Calculations on tungsten substituting for hafnium next to tin substituting for hafnium in monoclinic hafnia (in its lowest form at each charge) with DD-r²SCAN (remark: its two charges lie on unlike sites or axes; not checked against measurements) yield a charge-state transition level (+1/0) referenced to the VBM of 3.86 eV, a pressure derivative of the (+1/0) level position above the valence-band maximum of 12 meV/GPa and a pressure coefficient of the energy separation from the (+1/0) level up to the CBM of -4 meV/GPa.

With LAK on r²SCAN geometries, we obtain for an O atom (bonded to 1 In, 1 Ga and 1 Zn; 3.37 Å from the defect) at interstitial H (charge +1; as a hydroxyl; nearest metals Zn at 2.3 Å, Zn at 2.4 Å, Zn at 2.8 Å, Zn at 2.9 Å and In at 2.9 Å) in amorphous In-Ga-Zn-O (In:Ga:Zn = 1:3:6) (remark: such values missed their lab check; a learned potential made the glass) a ¹⁷O NMR quadrupolar coupling parameter C_Q of 3.14 MHz.

With rev-vdW-DF2, we obtain for the transition state for diffusion of H into the Pd(111) surface (the most weakly bound atom of an adsorbed layer of 10.1 H atoms/nm² (6 per cell), with the others left on the surface, between its most stable site on the surface and that up to 2.15 Å deep) a H height above the topmost atoms of the clean surface of -0.16 angstrom, a shortest H–Pd distance of 1.69 angstrom, a distance d_H–H to the nearest neighbouring H of the overlayer of 2.99 angstrom and a Bader charge of the hydrogen atom of -0.04 e.

With r²SCAN, we obtain for an In atom (bonded to 6 O; 2.71 Å from the defect) at interstitial H (charge +1; as a hydroxyl; nearest metals In at 2.6 Å, In at 2.7 Å, In at 2.7 Å, Ga at 2.8 Å and In at 3.0 Å) in amorphous In-Ga-Zn-O (In:Ga:Zn = 3:2:1) (remark: such values missed their lab check, which had only other elements; a learned potential made the glass; the sign means little, as η is near 1) a ¹¹⁵In quadrupolar coupling constant C_Q of -206 MHz and an EFG tensor asymmetry of 0.99.

With r²SCAN+rVV10//rev-vdW-DF2, we obtain for O₂* dissociation to 2 O* on CO/Rh(111) at a coverage of 9.9 CO/nm² (1.01 nm² cell) (remark: the same calculation in rev-vdW-DF2 missed its lab check on clean surfaces' barriers; the slab's lower magnetic state isn't used) a forward barrier Ea,fwd, referenced to the adsorbed reactant of 0.27 eV, an ETS − E(separately adsorbed products) of 2.71 eV and a ΔΔE_TS (covered − clean, each vs. gas phase) of 0.75 eV.

With optB88-vdW//rev-vdW-DF2, we obtain for the reaction Hf(N(CH3)2)Cp(NH)* → Hf(N(CH3)2)CpN* + H* on Hf/N-terminated HfN(100) (remark: the same calculation in rev-vdW-DF2 missed its lab check; the barrier may be too low, as DFT didn't follow the whole path) a forward barrier Ea,fwd, referenced to the adsorbed reactant of 1.58 eV.

Calculations on the intermediate in the aqueous cleavage of the Si-O bond of Si(OH)F2-OSi(OH)3 (a cluster model of SiO2) by water (helped by NH3) (3 further explicit waters, etchant at 1 mol/L, associative path; at this point: adduct) with ωB97M-V/SMD//B3LYP-D4 yield a WBI of the Si–O bond to the leaving group of 0.67, an intrinsic atomic orbital (IAO) charge on the Si center of 1.95 e and a leaving O atom charge (IAO) of -1.03 e.

With HSE06 on r²SCAN geometries, we obtain for an In atom (with a share of the trapped electrons; neighbours O at 2.11, 2.23, 2.24, 2.25 and 2.41 Å; nearest metal In at 2.93 Å; 1.97 Å from the defect) at an O vacancy (charge 0; the missing O was bonded to 2 In and 1 Ga; nearest metals In at 1.5 Å, In at 2.0 Å, Ga at 2.1 Å, Ga at 3.2 Å and Zn at 3.4 Å) in amorphous In-Ga-Zn-O (In:Ga:Zn = 2:1:2) (remark: such values missed their lab check, which had only other elements; a learned potential made the glass) a ¹¹⁵In quadrupolar coupling constant C_Q of 215 MHz and an EFG tensor asymmetry of 0.48.

With rev-vdW-DF2, we obtain for a bilayer of GaSe-type Ga2SSe (S-Ga-Ga-Se from the bottom) on SnS2 midway between AbC AccA and AbC BaaB stacking (sites lettered from the bottom, anions in capitals, strained to a common lattice) (remark: not checked against measurements; sensitive to the choice of valence shells) an energy relative to AbC AccA stacking of 16.22 meV per unit cell and a van der Waals gap (distance between facing atomic planes) of 3.164 angstrom.

With PBEsol on HSE06 geometries, we obtain for magnesium substituting for zirconium next to chlorine substituting for oxygen in monoclinic zirconium dioxide in No. 14 (charge -2, spin 1/2, on the O site with 3 Zr at a mean 2.09 Å, about C1 symmetry, nucleus: Zr with 7 O at 2.07 to 2.27 Å, 3.18 Å from the atom with the most spin) (remark: hardly checked against measurements for such a metal; much of the isotropic part may be the PAW potential's error; the isotropic part is numerically unsure by about 3 MHz; the orbital term is left out, and may be large; the isotropic part lacks core polarization) an isotropic component of the ⁹¹Zr hyperfine tensor of 22.6 MHz.

With PBEsol ΔSCF on HSE06 geometries, we obtain for a Hf atom (bonded to 4 O at 1.95 to 2.24 Å and 1 Hf at 3.16 Å; 1.7 Å from the defect's centre; 1.0 Å into the monoclinic HfO2 from the interface) at an O vacancy (charge -1; spin moment 1 μB; 0.8 Å into the monoclinic HfO2 from the interface) in a stack of monoclinic HfO2(001) on amorphous SiO2 (remark: atoms' shifts narrowly missed their lab check; one small model of the interface; includes a move of the unpaired electrons, which photoemission may not show; the frozen core made Hf's shifts 21% too large in test molecules) a final-state relaxation contribution to the Hf 4f BE shift vs. the same atom with no defect of -0.74 eV.

With r²SCAN+rVV10, we obtain for the reaction Si-H* + MgCp2 → Si-Mg(C5H5)* + CpH (ligand exchange on a hydrogen-ended surface) on Si0.5Ge0.5(100)-(2×1), with one H on each dimer atom (1.22 nm² cell) (remark: one random arrangement of the alloy) a new Mg-Si bond length in the product of 2.55 angstrom.

With r²SCAN ΔSCF on r²SCAN+rVV10 geometries, we obtain for an O atom (in C6H15HfO3; bonded to C and Hf; one of 3 alike) of the adsorbed product of the step O-H* + Hf(OEt)4 → O-Hf(OEt)3* + EtOH on α-cristobalite SiO₂(101) surface with 4.9 single silanol groups per nm² (coverage 0.61 per nm²) (remark: not checked against measurements; the product may have lower forms) a core-level O 1s binding-energy shift (relative to O bonded to C and Hf in gaseous Hf(OEt)4, a mean over 4 such atoms) of 0.00 eV, an initial-state part of the O 1s shift (relative to O bonded to C and Hf in gaseous Hf(OEt)4, a mean over 4 such atoms) of 0.58 eV and a final-state (screening) part of the O 1s shift (relative to O bonded to C and Hf in gaseous Hf(OEt)4, a mean over 4 such atoms) of -0.58 eV.

Calculations on a single Pb atom adsorbed on monolayer 1T-HfS₂ with rev-vdW-DF2 (remark: the same calculation in r2SCAN+rVV10 missed its lab check on metal adatoms) yield an adsorption energy relative to the free atom (negative = bound) of -2.246 eV.

With r²SCAN, we obtain for sigma-9 (221)[11̄0] symmetric tilt grain boundary in bcc Mo containing Ga (most stable interstitial site, one solute atom per 0.89 nm²) (remark: this method missed its lab check) a segregation energy relative to a substitutional site in bulk Mo (negative = favorable segregation) of -0.51 eV.

Calculations on interstitial hydrogen next to aluminum substituting for hafnium in ordered Hf₀.₅Zr₀.₅O₂ in No. 7 (polar orthorhombic phase, Hf and Zr in alternate (001) planes, charge -1, spin 1/2, about C1 symmetry, nucleus: Hf with 7 O at 2.06 to 2.34 Å, 3.28 Å from the atom with the most spin) with HSE (remark: hardly checked against measurements for such a metal; this charge is never the stable one; the isotropic part lacks core polarization) yield a Hf-177 isotropic HFCC of -13.1 MHz and a ¹⁷⁷Hf anisotropic hyperfine parameter b (A∥ = a + 2b) of 1.87 MHz.